DFT results

We ran r2SCAN on a (101) film of Ti4SiBi2 (about 9 Å thick (on the ordered crystal's own axes), with Sc for the outermost Ti) and found that its electronic density of states near the Fermi level (within about 0.2 eV) is 0.573 states/eV per atom, its spin polarization near the Fermi level is -2.84 % and its largest atomic spin magnetic moment is 1.216 μB. We ran PBEsol on the (110) surface plane of PtPdTe4 (C2/m, monoclinic) (4.0-Å-thick slab) and found that its electronic density of states near the Fermi level (within about 0.2 eV) is 0.598 states/eV per atom. When the (110) surface plane of Mg5NiZn4 (P4/mmm, tetragonal) (9.0-Å-thick slab) is calculated with PBEsol, the electronic density of states near the Fermi level (within about 0.2 eV) is 0.396 states/eV per atom. We ran r2SCAN on the (110) surface plane of TiPd2Zn3 (P4mm, tetragonal) (9.0-Å-thick slab) (remark: doubtful) and found that its electronic density of states near the Fermi level (within about 0.2 eV) is 0.464 states/eV per atom. We ran vdW-DF3-opt1 on the (100) surface of Nb6VPt (I4/mmm) (11.4 Å film) and found that its electronic density of states near the Fermi level (within about 0.2 eV) is 1.055 states/eV per atom. We ran LDA on RbAgGaF6 (C2, monoclinic) and found that its electronic density of states near the Fermi level (within about 0.2 eV) is 0.629 states/eV per atom. When the (110) surface plane of K2RuBr6 (C2/m, monoclinic) (11.7-Å-thick slab) is calculated with BLYP, the electronic density of states near the Fermi level (within about 0.2 eV) is 0.707 states/eV per atom, the spin polarization near the Fermi level is -100 % and the largest atomic spin magnetic moment is 1.289 μB. When the (100) surface plane of Y2Co2Ga (Cmmm, orthorhombic) (5.6-Å-thick slab) is calculated with HSE06, the electronic density of states near the Fermi level (within about 0.2 eV) is 0.466 states/eV per atom, the spin polarization near the Fermi level is -21.64 % and the largest atomic spin magnetic moment is 1.798 μB. When Co2Al3 (R-3m, rhombohedral) is calculated with HSE12, the electronic density of states near the Fermi level (within about 0.2 eV) is 0.255 states/eV per atom, the spin polarization near the Fermi level is -28.26 % and the largest atomic spin magnetic moment is 1.829 μB. When a (100) film of MgRuGa (about 10 Å thick (on the ordered crystal's own axes), with In for the outermost Ga) is calculated with N12, the electronic density of states near the Fermi level (within about 0.2 eV) is 0.766 states/eV per atom. When the (110) surface plane of Sc2NiGa (P4/mmm, tetragonal) (4.5-Å-thick slab) is calculated with LDA, the electronic density of states near the Fermi level (within about 0.2 eV) is 1.411 states/eV per atom. When HfZr5In4 (P4/mmm, tetragonal) is calculated with HSE06, the electronic density of states near the Fermi level (within about 0.2 eV) is 0.571 states/eV per atom. We ran HSE12s on the (100) surface of Pt4Pd3Sb (I4/mmm) (4.0 Å film) and found that its electronic density of states near the Fermi level (within about 0.2 eV) is 0.539 states/eV per atom. When a (11-20)-oriented slab of ScInAl (≈14 Å thick, Al → Ga substitution at the outermost Al sites) is calculated with PBEsol, the electronic density of states near the Fermi level (within about 0.2 eV) is 0.518 states/eV per atom. When the (110) surface plane of Ti4RuPd (P4/mmm, tetragonal) (6.5-Å-thick slab) is calculated with r2SCAN, the electronic density of states near the Fermi level (within about 0.2 eV) is 1.278 states/eV per atom. We ran HSE06 on Ca2LaRh (Cmcm, orthorhombic) and found that its electronic density of states near the Fermi level (within about 0.2 eV) is 0.500 states/eV per atom. When the (010) surface plane of Ti2Mo3Si4 (P21/c, monoclinic) (13.2-Å-thick slab) is calculated with HSE12s+SOC, the electronic density of states near the Fermi level (within about 0.2 eV) is 0.450 states/eV per atom. When the (110) surface plane of Co4PtNi (Pmm2, orthorhombic) (4.1-Å-thick slab) is calculated with r2SCAN, the electronic density of states near the Fermi level (within about 0.2 eV) is 0.913 states/eV per atom, the spin polarization near the Fermi level is -62.86 % and the largest atomic spin magnetic moment is 2.130 μB. We ran GAM on the (010) surface plane of Y6AsSe5 (C2/m, monoclinic) (12.1-Å-thick slab) and found that its electronic density of states near the Fermi level (within about 0.2 eV) is 0.519 states/eV per atom. We ran r2SCAN on the (110) surface of CoPtCuAl5 (P4mm) (4.0 Å film) and found that its electronic density of states near the Fermi level (within about 0.2 eV) is 0.490 states/eV per atom, its spin polarization near the Fermi level is -9.46 % and its largest atomic spin magnetic moment is 1.247 μB. We ran LDA on a (010)-oriented slab of Mg2NiGa3 (ca. 8 Å thick, in the ordered crystal's own setting, outermost Mg sites occupied by In) and found that its electronic density of states near the Fermi level (within about 0.2 eV) is 0.377 states/eV per atom. We ran r2SCAN on Sm2Mo2C3 (C2/m, monoclinic) and found that its electronic density of states near the Fermi level (within about 0.2 eV) is 0.883 states/eV per atom, its spin polarization near the Fermi level is 56.63 % and its largest atomic spin magnetic moment is 5.188 μB. We ran r2SCAN on a (110) film of WRu3Al2 (about 8 Å thick ({110} on the underlying cubic axes), with Ni for the outermost Al) and found that its electronic density of states near the Fermi level (within about 0.2 eV) is 0.878 states/eV per atom. When the (10-10) surface plane of AgCuAl3 (P-3m1, trigonal) (11.0-Å-thick slab) is calculated with r2SCAN (remark: doubtful), the electronic density of states near the Fermi level (within about 0.2 eV) is 0.359 states/eV per atom. We ran r2SCAN on CrAl3 (P63/mmc, hexagonal) and found that its electronic density of states near the Fermi level (within about 0.2 eV) is 0.307 states/eV per atom, its spin polarization near the Fermi level is -9.11 % and its largest atomic spin magnetic moment is 3.172 μB. When the (100) surface plane of Pd4Au3Al (I4/mmm, tetragonal) (10.2-Å-thick slab) is calculated with PBEsol, the electronic density of states near the Fermi level (within about 0.2 eV) is 0.343 states/eV per atom. When the (100) surface plane of Hf2Rh2Au (P4/mbm, tetragonal) (11.0-Å-thick slab) is calculated with optB86b-vdW (remark: doubtful), the electronic density of states near the Fermi level (within about 0.2 eV) is 0.543 states/eV per atom. When the (110) surface plane of Ti5NiGa4 (P4/mmm, tetragonal) (7.8-Å-thick slab) is calculated with HSE06 (remark: doubtful), the electronic density of states near the Fermi level (within about 0.2 eV) is 0.706 states/eV per atom. We ran PBEsol on a (110) film of LaIn (about 14 Å thick, with Cd for the outermost In) and found that its electronic density of states near the Fermi level (within about 0.2 eV) is 1.045 states/eV per atom. We ran HSE06 on the (0001) surface plane of HfPd3 (R-3m, rhombohedral) (18.3-Å-thick slab) and found that its electronic density of states near the Fermi level (within about 0.2 eV) is 0.110 states/eV per atom. When the (010) surface plane of Sr2Ag2In (C2/c, monoclinic) (9.1-Å-thick slab) is calculated with HSE12s, the electronic density of states near the Fermi level (within about 0.2 eV) is 0.547 states/eV per atom. When the (100) surface plane of CoPd3 (I4/mmm, tetragonal) (7.6-Å-thick slab) is calculated with r2SCAN, the electronic density of states near the Fermi level (within about 0.2 eV) is 0.865 states/eV per atom, the spin polarization near the Fermi level is -62.94 % and the largest atomic spin magnetic moment is 2.341 μB.